DFT results

Compound  Symmetry  System  Theory  Result
T′-La2CuO4  I4/mmm  +3% biaxial strain in the (110) plane, other dimensions held  HISS  min. optical phonon freq. at Γ (imag. as negative) 101.4 cm⁻¹
Li2SrGeS2Se2  C2, #5  -1% biaxial strain in the (001) plane  r²SCAN  min. optical phonon freq. at Γ (imag. as negative) 86.60 cm⁻¹; average ε∞ 4.941; directionally averaged long-wavelength refractive index 2.223
NaScS2  R3m  -  PET-MAD-S 1.6 (machine-learned potential)  min. optical phonon freq. at Γ (imag. as negative) 126.6 cm⁻¹; average κL at 300 K 5.556 W/m-K; lattice contribution to the thermal conductivity normal to the c axis at 300 K 7.071 W/m-K; c-axis lattice thermal conductivity at 300 K 2.524 W/m-K; lattice thermal conductivity (κxx + κyy + κzz)/3 at 300 K with one isotope per element 5.577 W/m-K
inverse perovskite InSc3N  -  -2.4% uniaxial strain along [110]  HSE06  min. optical phonon freq. at Γ (imag. as negative) 153.9 cm⁻¹
alpha-Bi2SeO5  -  +1.6% uniaxial strain along [001], other dimensions held  MACE-MPA-0+D3(BJ) (machine-learned potential)  min. optical phonon freq. at Γ (imag. as negative) -41.73 cm⁻¹
PbScIO6  P312, #149  -  WC  min. optical phonon freq. at Γ (imag. as negative) 65.87 cm⁻¹
In5GaN2Bi4  C2, #5  -  PET-OMat-S (machine-learned potential)  min. optical phonon freq. at Γ (imag. as negative) 30.17 cm⁻¹
MgCaBa  I4mm, #107  -1% biaxial strain in the (110) plane  PET-OMat-S (machine-learned potential)  min. optical phonon freq. at Γ (imag. as negative) 83.55 cm⁻¹
TaBa2RbO5  Immm, #71  +1.6% biaxial strain in the (010) plane, other dimensions held  r2SCAN+D3(BJ)  min. optical phonon freq. at Γ (imag. as negative) -45.92 cm⁻¹; average ε∞ 3.833; directionally averaged long-wavelength refractive index 1.958
PtLu  Cmcm, #63  -  SG4  min. optical phonon freq. at Γ (imag. as negative) 80.01 cm⁻¹
RhLaAs  I41md, #109  -2.25% biaxial strain in the (001) plane  HSE06  min. optical phonon freq. at Γ (imag. as negative) 73.51 cm⁻¹
AlAu4Sc  F-43m, #216  -  HSE06  min. optical phonon freq. at Γ (imag. as negative) -63.52 cm⁻¹